{"formula": "zincblende gallium phosphide", "case": "Ti-for-Ga substitution, defect charge +1, conc. 1E20 cm-3, temp. 300 K, relaxation-time approx., w/o free-carrier scattering", "xc": "PBEsol (partly with r2SCAN force constants) + T-matrix and Boltzmann transport", "remark": "the same calculation in r2SCAN missed its lab check on dopants that give free carriers; the defect's scattering is probably a little low; from a small supercell, whose images affect the defect strongly", "frequency below which phonons contribute 50% of κ_L [THz]": 1.6, "cutoff phonon mean free path for 50% accumulation of κ_lat [nm]": 430}
{"formula": "bixbyite indium oxide", "case": "Li interstitial defect, defect charge +1, conc. 1E20 cm-3, temp. 300 K, relaxation-time approx., w/o free-carrier scattering", "xc": "r2SCAN + T-matrix and Boltzmann transport", "remark": "this method missed its lab check on dopants that give free carriers; the defect's scattering is probably a little low", "frequency below which phonons contribute 50% of κ_L [THz]": 1.5, "cutoff phonon mean free path for 50% accumulation of κ_lat [nm]": 130}
{"formula": "diamond (carbon)", "case": "substitutional vanadium atom, defect density 1e20 cm-3, -1 charge state, 2 unpaired spins, 300 K, BTE-RTA, electron-phonon scattering not included", "xc": "PBEsol (partly with r2SCAN force constants) + T-matrix and Boltzmann transport", "remark": "the same calculation in r2SCAN missed its lab check on dopants that give free carriers; leaves out scattering by the defect's spin or reorientation; from a small supercell, whose images affect the defect strongly", "frequency below which phonons contribute 50% of κ_L [THz]": 8.2, "cutoff phonon mean free path for 50% accumulation of κ_lat [nm]": 290}
{"formula": "zinc-blende GaAs", "sg": "F-43m", "case": "Si on Ga's site, charge +1, no free-carrier scattering, 1e20 defects/cm³, 300 K, relaxation-time approximation", "xc": "r2SCAN + T-matrix and Boltzmann transport", "remark": "this method missed its lab check on dopants that give free carriers; the defect's scattering is probably a little low", "frequency below which phonons contribute 50% of κ_L [THz]": 1.6, "cutoff phonon mean free path for 50% accumulation of κ_lat [nm]": 240}
{"formula": "cubic BAs", "sg": "F-43m", "case": "Fe on B's site, charge +1, no free-carrier scattering, 1e20 defects/cm³, 300 K, relaxation-time approximation", "xc": "r2SCAN + T-matrix and Boltzmann transport", "remark": "this method missed its lab check on dopants that give free carriers", "frequency below which phonons contribute 50% of κ_L [THz]": 3.6, "cutoff phonon mean free path for 50% accumulation of κ_lat [nm]": 210}
{"formula": "wurtzite gallium nitride", "sg": "P63mc", "case": "Si-for-N substitution, defect charge -1, conc. 1E20 cm-3, temp. 300 K, relaxation-time approx., w/o free-carrier scattering", "xc": "r2SCAN + T-matrix and Boltzmann transport", "remark": "this method missed its lab check on dopants that give free carriers; the defect's scattering is probably a little low; the change in the bonds probably reaches beyond the atoms calculated", "frequency below which phonons contribute 50% of κ_L [THz]": 2.2, "cutoff phonon mean free path for 50% accumulation of κ_lat [nm]": 800}
{"formula": "zincblende indium phosphide", "case": "As-for-In substitution, BTE-RTA at 300 K, neutral defect density of 1e20 cm^-3", "xc": "HSE06 (partly with r2SCAN force constants) + T-matrix and Boltzmann transport", "remark": "the same calculation in r2SCAN missed its lab check; from a small supercell, whose images affect the defect strongly", "frequency below which phonons contribute 50% of κ_L [THz]": 1.3, "cutoff phonon mean free path for 50% accumulation of κ_lat [nm]": 140}
{"formula": "alpha-Ga2O3", "sg": "R-3c", "case": "Fe on Ga's site, neutral, 5 unpaired electrons, 1e20 defects/cm³, 300 K, relaxation-time approximation", "xc": "PBEsol (partly with r2SCAN force constants) + T-matrix and Boltzmann transport", "remark": "the same calculation in r2SCAN missed its lab check; leaves out scattering by the defect's spin or reorientation", "frequency below which phonons contribute 50% of κ_L [THz]": 2.5, "cutoff phonon mean free path for 50% accumulation of κ_lat [nm]": 66}
{"formula": "diamond cubic silicon", "case": "Ni interstitial defect, BTE-RTA at 300 K, neutral defect density of 1e20 cm^-3", "xc": "PBEsol (partly with r2SCAN force constants) + T-matrix and Boltzmann transport", "remark": "the same calculation in r2SCAN missed its lab check; rough, as an atom is too loosely held to be harmonic", "frequency below which phonons contribute 50% of κ_L [THz]": 1.4, "cutoff phonon mean free path for 50% accumulation of κ_lat [nm]": 640}
{"formula": "ZnInGaO4", "sg": "R3m", "case": "vacancy on O's site, ordered model, (1 Ga + 3 Zn)-coordinated O site, neutral, 1e20 defects/cm³, 300 K, relaxation-time approximation", "xc": "r2SCAN + T-matrix and Boltzmann transport", "remark": "this method missed its lab check; the real, disordered material conducts heat much less well; a lower structure may have been missed; this charge state may not be the stable one", "frequency below which phonons contribute 50% of κ_L [THz]": 1.3, "cutoff phonon mean free path for 50% accumulation of κ_lat [nm]": 230}
{"formula": "diamond-cubic germanium", "sg": "Fd-3m", "case": "substitutional Al atom, defect charge -1, conc. 1E20 cm-3, temp. 300 K, relaxation-time approx., w/o free-carrier scattering", "xc": "PBEsol (partly with r2SCAN force constants) + T-matrix and Boltzmann transport", "remark": "the same calculation in r2SCAN missed its lab check on dopants that give free carriers; the host's gap nearly or wholly closes in this functional", "frequency below which phonons contribute 50% of κ_L [THz]": 1.2, "cutoff phonon mean free path for 50% accumulation of κ_lat [nm]": 560}
{"formula": "cassiterite (tin dioxide)", "case": "C-for-O substitution, defect charge +4, off-center C resembling an interstitial next to a vacancy, scattering by free carriers excluded, 1e20 defects per cm³, at 300 K within the RTA", "xc": "HSE06 (partly with r2SCAN force constants) + T-matrix and Boltzmann transport", "remark": "the same calculation in r2SCAN missed its lab check on dopants that give free carriers; the defect's scattering is probably a little low; rough, as a distortion around the defect is nearly unstable", "frequency below which phonons contribute 50% of κ_L [THz]": 2.7, "cutoff phonon mean free path for 50% accumulation of κ_lat [nm]": 19}
{"formula": "zinc-blende GeSi", "sg": "F-43m", "case": "Fe on Ge's site, ordered model, charge -1, 1 unpaired electron, no free-carrier scattering, 1e20 defects/cm³, 300 K, relaxation-time approximation", "xc": "HSE06 (partly with r2SCAN force constants) + T-matrix and Boltzmann transport", "remark": "the same calculation in r2SCAN missed its lab check on dopants that give free carriers; leaves out scattering by the defect's spin or reorientation; rough, as its electronic state depends on the k-points; the real, disordered material conducts heat much less well", "frequency below which phonons contribute 50% of κ_L [THz]": 3.1, "cutoff phonon mean free path for 50% accumulation of κ_lat [nm]": 59}
{"formula": "zincblende indium arsenide", "sg": "F-43m", "case": "V_In, defect charge -3, conc. 1E20 cm-3, temp. 300 K, relaxation-time approx., w/o free-carrier scattering", "xc": "r2SCAN + T-matrix and Boltzmann transport", "remark": "this method missed its lab check on dopants that give free carriers; the defect's scattering is probably a little low; the host's gap nearly or wholly closes in this functional; a lower structure may have been missed; this charge state may not be the stable one", "frequency below which phonons contribute 50% of κ_L [THz]": 0.72, "cutoff phonon mean free path for 50% accumulation of κ_lat [nm]": 340}
{"formula": "cubic boron phosphide", "case": "O-for-P substitution, defect charge +1, conc. 1E20 cm-3, temp. 300 K, relaxation-time approx., w/o free-carrier scattering", "xc": "PBEsol (partly with r2SCAN force constants) + T-matrix and Boltzmann transport", "remark": "the same calculation in r2SCAN missed its lab check on dopants that give free carriers", "frequency below which phonons contribute 50% of κ_L [THz]": 3.5, "cutoff phonon mean free path for 50% accumulation of κ_lat [nm]": 760}
{"formula": "wurtzite beryllium oxide", "sg": "P63mc", "case": "As-for-O substitution, defect charge -1, conc. 1E20 cm-3, temp. 300 K, relaxation-time approx., w/o free-carrier scattering", "xc": "HSE06 (partly with r2SCAN force constants) + T-matrix and Boltzmann transport", "remark": "the same calculation in r2SCAN missed its lab check on dopants that give free carriers; the defect's scattering is probably a little low; the change in the bonds probably reaches beyond the atoms calculated", "frequency below which phonons contribute 50% of κ_L [THz]": 9.5, "cutoff phonon mean free path for 50% accumulation of κ_lat [nm]": 34}
{"formula": "monoclinic zirconia", "case": "Sn-for-Zr substitution, BTE-RTA at 300 K, neutral defect density of 1e20 cm^-3", "xc": "HSE06 (partly with r2SCAN force constants) + T-matrix and Boltzmann transport", "remark": "the same calculation in r2SCAN missed its lab check; the host's anharmonic force constants fit less well than usual", "frequency below which phonons contribute 50% of κ_L [THz]": 2.8, "cutoff phonon mean free path for 50% accumulation of κ_lat [nm]": 26}
{"formula": "B1 magnesium oxide", "case": "B-for-O substitution, defect charge +3, off-center B resembling an interstitial next to a vacancy, scattering by free carriers excluded, 1e20 defects per cm³, at 300 K within the RTA", "xc": "PBEsol (partly with r2SCAN force constants) + T-matrix and Boltzmann transport", "remark": "the same calculation in r2SCAN missed its lab check on dopants that give free carriers; the defect's scattering is probably a little low", "frequency below which phonons contribute 50% of κ_L [THz]": 5.4, "cutoff phonon mean free path for 50% accumulation of κ_lat [nm]": 28}
{"formula": "wurtzite indium nitride", "case": "Ge-for-In substitution, defect charge +1, conc. 1E20 cm-3, temp. 300 K, relaxation-time approx., w/o free-carrier scattering", "xc": "r2SCAN + T-matrix and Boltzmann transport", "remark": "this method missed its lab check on dopants that give free carriers; the defect's scattering is probably a little low", "frequency below which phonons contribute 50% of κ_L [THz]": 1.7, "cutoff phonon mean free path for 50% accumulation of κ_lat [nm]": 390}
{"formula": "wurtzite aluminum nitride", "sg": "P63mc", "case": "K-for-Al substitution, defect charge -2, conc. 1E20 cm-3, temp. 300 K, relaxation-time approx., w/o free-carrier scattering", "xc": "HSE06 (partly with r2SCAN force constants) + T-matrix and Boltzmann transport", "remark": "the same calculation in r2SCAN missed its lab check on dopants that give free carriers; the defect's scattering is probably a little low", "frequency below which phonons contribute 50% of κ_L [THz]": 3.3, "cutoff phonon mean free path for 50% accumulation of κ_lat [nm]": 130}
{"formula": "c-boron nitride", "case": "Cu-for-B substitution, defect charge -2, conc. 1E20 cm-3, temp. 300 K, relaxation-time approx., w/o free-carrier scattering", "xc": "r2SCAN + T-matrix and Boltzmann transport", "remark": "this method missed its lab check on dopants that give free carriers; the defect's scattering is probably a little low", "frequency below which phonons contribute 50% of κ_L [THz]": 10, "cutoff phonon mean free path for 50% accumulation of κ_lat [nm]": 110}
{"formula": "β-silicon nitride", "sg": "P63/m", "case": "Pt-for-Si substitution, charge state -4, off-center Pt, free-carrier scattering neglected, defect concentration 1×10²⁰ cm⁻³, 300 K, RTA", "xc": "r2SCAN + T-matrix and Boltzmann transport", "remark": "this method missed its lab check on dopants that give free carriers; the defect's scattering is probably a little low; this method makes the pure crystal's conductivity far too high", "frequency below which phonons contribute 50% of κ_L [THz]": 4.7, "cutoff phonon mean free path for 50% accumulation of κ_lat [nm]": 44}
{"formula": "m-hafnium oxide", "case": "V_O, fourfold-coordinated O site, neutral, defect concentration 1×10²⁰ cm⁻³, T = 300 K, RTA", "xc": "HSE06 (partly with r2SCAN force constants) + T-matrix and Boltzmann transport", "remark": "the same calculation in r2SCAN missed its lab check; the host's anharmonic force constants fit less well than usual; a lower structure may have been missed; this charge state may not be the stable one", "frequency below which phonons contribute 50% of κ_L [THz]": 2.3, "cutoff phonon mean free path for 50% accumulation of κ_lat [nm]": 40}
{"formula": "zincblende silicon carbide", "case": "Pt-for-C substitution, BTE-RTA at 300 K, neutral defect density of 1e20 cm^-3", "xc": "HSE06 (partly with r2SCAN force constants) + T-matrix and Boltzmann transport", "remark": "the same calculation in r2SCAN missed its lab check; from a small supercell, whose images affect the defect strongly", "frequency below which phonons contribute 50% of κ_L [THz]": 5.8, "cutoff phonon mean free path for 50% accumulation of κ_lat [nm]": 96}